Calculated properties

Zr3TiS8 (P1)
functional: HSE06
theoretical bandgap energy: 1.30 eV

tetragonal AlAsGa4Sb4 (I-4m2, #119)
functional: PBEsol
Debye temperature from elastic wave velocities: 269.1 K

orthorhombic Rh2RuZn (Cmmm, #65)
functional: PBEsol
density: 11.53 g/cm^3
mean nearest-neighbour (NN) spacing: 2.663 Å
lattice parameter a: 5.337 Å
unit-cell parameter b: 7.504 Å
cell parameter along the c axis: 2.679 Å
Ru-site bond length averaged over the 12 nearest neighbours: 2.667 Å

BaInGa3 (I-4m2)
functional: PET-MAD-S 1.6 (machine-learned potential)
remark: without LO-TO splitting
maximum zone-center phonon frequency (no LO-TO splitting): 200 cm⁻¹

monoclinic Ag2CaCl4 (C2/m, #12)
functional: vdW-DF3-opt2
theoretical bandgap energy: 2.31 eV

orthorhombic PdY (Cmcm, #63), on the lattice of YNi
functional: r2SCAN
mean nearest-neighbour (NN) spacing: 2.771 Å
Pd-site bond length averaged over the 9 nearest neighbours: 2.859 Å

monoclinic Mg3O2Se (Cc, #9)
functional: PBE0
Debye temperature from elastic wave velocities: 392.4 K

tetragonal HSeTl (I4mm, #107), on the lattice of CsHSe
functional: GLLB-SC
theoretical lowest direct bandgap: 3.888 eV

tetragonal NbO4Ti (I-4m2, #119)
functional: optB88-vdW+SOC
DOS within ~0.2 eV of EF: 0.616 states/eV per atom
maximum local spin moment: 0.436 μB
maximum absolute site-resolved orbital moment m_orb: 0.014 μB

CaMgTe2 (R-3m)
functional: r2SCAN
remark: without LO-TO splitting
maximum zone-center phonon frequency (no LO-TO splitting): 247 cm⁻¹

tetragonal As4Ca2Cs4MgZn (I-42m, #121)
functional: SOGGA
maximum zone-centre phonon frequency ω_max of the modelled cell: 268.2 cm⁻¹

hexagonal Hg3Pt2Sr (P6/mmm, #191), +3.38% shear strain between [0001] and [11-20]
functional: PBEsol
lowest optical-branch frequency at the BZ center (negative for an imaginary mode): 20.02 cm⁻¹

cubic TaZn4Zr (F-43m, #216)
functional: r2SCAN
DOS within ~0.2 eV of EF: 0.909 states/eV per atom

hexagonal Au5Mn (P-62m, #189)
functional: vdW-DF-cx
average volume per atom: 16.7 Å³ per atom

orthorhombic Bi2O5Zr (Cmc21, #36)
functional: LDA
formation energy from the elements: -2.07 eV atom⁻¹

RbKBr2 (Fm-3m)
functional: PBEsol
average volume per atom: 32.2 Å³ per atom

tetragonal NiPd2Ta (P4/mmm, #123)
functional: EAM (force field)
remark: doubtful: it relaxed to a cell whose proportions differ from the given one's by over 8%
lowest optical-branch frequency at the BZ center (negative for an imaginary mode): 100.6 cm⁻¹

rhombohedral Pb2SeTe (R3m, #160)
functional: r2SCAN
remark: without LO-TO splitting
maximum zone-center phonon frequency (no LO-TO splitting): 161 cm⁻¹

In2Ga2N3As (Pmm2)
functional: HSE03
lowest optical-branch frequency at the BZ center (negative for an imaginary mode): 60.90 cm⁻¹

tetragonal Cr5Ga2Hf (P-4m2, #115)
functional: r2SCAN
lowest optical-branch frequency at the BZ center (negative for an imaginary mode): 118.6 cm⁻¹

K2Pb2S3 (C2/m)
functional: PET-OMAD-S (machine-learned potential)
lowest optical-branch frequency at the BZ center (negative for an imaginary mode): 36.20 cm⁻¹

rhombohedral AlAsInP (R3m, #160), +2% biaxial strain in the (0001) plane
functional: WC
theoretical lowest direct bandgap: 0.910 eV

rhombohedral Al2In3N2P3 (R3m, #160)
functional: HSE06
remark: doubtful: it includes the strain energy of another functional's geometry
formation energy from the elements: -0.28 eV atom⁻¹

tetragonal Ba5Se4Te (I4/m, #87)
functional: HSE06
theoretical lowest direct bandgap: 2.758 eV
hole eff. mass (directional harmonic avg.): 0.482 m_e
G_VRH: 21.35 GPa
E_Hill: 53.49 GPa
C11: 74.83 GPa
C12: 20.31 GPa

rhombohedral Al7As4P3 (R3m, #160)
functional: PBEsol
formation energy from the elements: -0.49 eV atom⁻¹

hexagonal MoSi2W (P-6m2, #187)
functional: PBEsol+DMFT
maximum long-time d-shell magnetic moment in the paramagnetic phase: 0.039 μB
largest instantaneous d-electron local moment: 1.706 μB
quasiparticle mass enhancement: 1.054

rhombohedral AlInN7Sc5 (R3m, #160)
functional: r2SCAN+D3(BJ)
remark: doubtful: it includes the strain energy of another functional's geometry
formation energy from the elements: -1.78 eV atom⁻¹

tetragonal HfNb8 (I4/mmm, #139)
functional: SevenNet-0 (machine-learned potential)
formation energy from the elements: 0.02 eV atom⁻¹

cubic AsCu3Te4 (P-43m, #215), at 0.5 GPa
functional: LDA
remark: without LO-TO splitting
maximum zone-center phonon frequency (no LO-TO splitting): 213 cm⁻¹

tetragonal Ir2ZnZr (P4/mmm, #123), -0.75% biaxial strain in the (110) plane
functional: HSE06
average volume per atom: 15.3 Å³ per atom

tetragonal Ag5CaIn (I-4m2, #119)
functional: BEEF-vdW
average volume per atom: 21.7 Å³ per atom

trigonal InY2Zn6 (P-3m1, #164)
functional: BEEF-vdW
remark: doubtful: it includes the strain energy of another functional's geometry
formation energy from the elements: -0.28 eV atom⁻¹